Simulation summary

With HSE06, we obtain for the neutral Hᵢ defect in Nb₂CN (P3m1, No. 156) (32 atoms per supercell) a density of states N(E) averaged over approximately EF ± 0.4 eV of 0.292 states/eV per atom.
With HSE12s, we obtain for Ti₃HfC₂ (P3̄m1, No. 164) a density of states N(E) averaged over approximately EF ± 0.4 eV of 0.573 states/eV per atom.
With r2SCAN, we obtain for rutile iridium(IV) oxide a density of states N(E) averaged over approximately EF ± 0.4 eV of 0.465 states/eV per atom.
With PBEsol, we obtain for the neutral V_Hf defect (site 3 of 4) in TiHf₃C₂N₂ (C2/m, No. 12) (48 atoms per supercell) a density of states N(E) averaged over approximately EF ± 0.4 eV of 0.234 states/eV per atom.
Calculations on AgPt₆Zr (P4/mmm, No. 123) with PBEsol yield a density of states N(E) averaged over approximately EF ± 0.4 eV of 0.767 states/eV per atom, a Hill-averaged shear modulus GH of 87.19 GPa, a polycrystalline Young's modulus (Hill) of 233.5 GPa, an elastic stiffness coefficient c11 of 326.1 GPa, an elastic stiffness coefficient c12 of 200.7 GPa and an elastic stiffness coefficient c13 of 199.8 GPa.
With HSE06, we obtain for the neutral Hfᵢ defect in Hf₄SiN₂ (Cmcm, No. 63) (42 atoms per supercell) a density of states N(E) averaged over approximately EF ± 0.4 eV of 0.283 states/eV per atom.
Calculations on In₃Ag₈Au (P3m1, No. 156) with HSE06 (remark: doubtful) yield a density of states N(E) averaged over approximately EF ± 0.4 eV of 0.206 states/eV per atom.
With HSE06, we obtain for the Cd_In defect in InAgPdHf (F4̄3m, No. 216) (1 of 8 replaced) a density of states N(E) averaged over approximately EF ± 0.4 eV of 0.342 states/eV per atom.
Calculations on W₃HfC₄ (P1̄, No. 2) with rev-vdW-DF2 yield a density of states N(E) averaged over approximately EF ± 0.4 eV of 0.351 states/eV per atom.
Calculations on the Zn_Ga defect (13-fold site) in Ga₄Co₂RuY (R3̄m, No. 166) (1 of 16 replaced) with BEEF-vdW yield a density of states N(E) averaged over approximately EF ± 0.4 eV of 0.627 states/eV per atom.
With HSE06, we obtain for the neutral V_Ti defect (site 2 of 3) in Ti₅N₂ (P1̄, No. 2) (28 atoms per supercell) a density of states N(E) averaged over approximately EF ± 0.4 eV of 0.465 states/eV per atom.
With r2SCAN+rVV10, we obtain for the neutral V_Cu defect (12-fold site) in Cu₅Mg (P6/mmm, No. 191) (36 atoms per supercell) a density of states N(E) averaged over approximately EF ± 0.4 eV of 0.325 states/eV per atom.
With PBEsol, we obtain for the Li_Pd defect in SnPdAg₂ (P6̄m2, No. 187) (1 of 9 replaced) (remark: doubtful) a density of states N(E) averaged over approximately EF ± 0.4 eV of 0.457 states/eV per atom.
Calculations on the neutral V_Zn defect (site 2 of 3) in SnZn₆Ag₆ (C2/m, No. 12) (26 atoms per supercell) with r2SCAN+SOC yield a density of states N(E) averaged over approximately EF ± 0.4 eV of 0.283 states/eV per atom.
With LDA, we obtain for the Sc_Ti defect (next to 1 Ge, 6 Ni and 4 Si) in Ni₄Ti₄GeSi₃ (Pm, No. 6) (12.5% Sc substitution) a density of states N(E) averaged over approximately EF ± 0.4 eV of 0.567 states/eV per atom.
With r2SCAN+SOC, we obtain for In₂CuPd₅ (Pbam, No. 55) a density of states N(E) averaged over approximately EF ± 0.4 eV of 0.349 states/eV per atom.
Calculations on HfAg3 (P4/nmm) with r2SCAN yield a density of states N(E) averaged over approximately EF ± 0.4 eV of 0.329 states/eV per atom.
Calculations on Sn substituting for Al (site 1 of 2) in Al4Hf2ZrC6 (R-3m) (1 in 16) with HISS yield a density of states N(E) averaged over approximately EF ± 0.4 eV of 0.055 states/eV per atom.
Calculations on the Pd_Pt defect in PtTa₄ (I4/m, No. 87) (1 of 5 replaced) with HISS yield a density of states N(E) averaged over approximately EF ± 0.4 eV of 0.554 states/eV per atom.
With HISS, we obtain for Ta substituting for Zr in ZrPd2Cu (Pmmn) (1 in 8) a density of states N(E) averaged over approximately EF ± 0.4 eV of 0.311 states/eV per atom.
With PBEsol, we obtain for Ni₂La₅Sb (Fmmm, No. 69) a density of states N(E) averaged over approximately EF ± 0.4 eV of 1.271 states/eV per atom.
With r2SCAN, we obtain for the Zn_Mn defect (14-fold site) in Fe₄Mn₈Y (Immm, No. 71) (1 of 16 replaced) (remark: doubtful) a density of states N(E) averaged over approximately EF ± 0.4 eV of 0.798 states/eV per atom, a spin polarisation near the Fermi level of -28.94 %, a net spin magnetic moment per cell of 46.92 μ_B and a highest spin moment of any atom of 3.945 μ_B.
With MS-B86bl, we obtain for Sr3Ta2O7 (I4/mmm) a density of states N(E) averaged over approximately EF ± 0.4 eV of 0.214 states/eV per atom.
With optPBE-vdW, we obtain for the neutral W_Hf defect in Ga₂WHf₂ (P4/mbm, No. 127) (30 atoms per supercell) a density of states N(E) averaged over approximately EF ± 0.4 eV of 0.504 states/eV per atom.
Calculations on the Mo_Nb defect in RhIr₂Nb (P4/mmm, No. 123) (1 of 8 replaced) with PBEsol yield a density of states N(E) averaged over approximately EF ± 0.4 eV of 0.477 states/eV per atom.
With HSE12, we obtain for the Sb_Sn defect (10-fold site) in Sn₄AgPd₂ (R3̄m, No. 166) (1 of 16 replaced) a density of states N(E) averaged over approximately EF ± 0.4 eV of 0.312 states/eV per atom.
Calculations on the neutral V_Pt defect (site 1 of 4) in Cu₂Pt₉W (P4/mmm, No. 123) (48 atoms per supercell) with PBEsol yield a density of states N(E) averaged over approximately EF ± 0.4 eV of 0.913 states/eV per atom.
With r2SCAN, we obtain for the Cu_Ru defect (next to 6 Co and 6 Ru) in Ni₂Co₃Ru₂ (R3m, No. 160) (12.5% Cu substitution) a density of states N(E) averaged over approximately EF ± 0.4 eV of 1.124 states/eV per atom, a spin polarisation near the Fermi level of -40.16 %, a net spin magnetic moment per cell of 31.6 μ_B and a highest spin moment of any atom of 2.051 μ_B.
With PBEsol, we obtain for Cu₂Ni₃Ru₂ (R3̄m, No. 166) a density of states N(E) averaged over approximately EF ± 0.4 eV of 1.203 states/eV per atom, a spin polarisation near the Fermi level of -36.00 % and a highest spin moment of any atom of 0.674 μ_B.
With SOGGA, we obtain for antiperovskite ZnCo₃C a density of states N(E) averaged over approximately EF ± 0.4 eV of 0.987 states/eV per atom, a spin polarisation near the Fermi level of -28.90 % and a highest spin moment of any atom of 0.368 μ_B.
Calculations on a neutral Pd-on-Zn antisite in Ca2Pd3Zn (R-3m) (24-atom cell) with PBEsol yield a density of states N(E) averaged over approximately EF ± 0.4 eV of 0.365 states/eV per atom.
Calculations on Hf4C3Sb (P63/mmc) with PBEsol (remark: doubtful) yield a density of states N(E) averaged over approximately EF ± 0.4 eV of 0.331 states/eV per atom.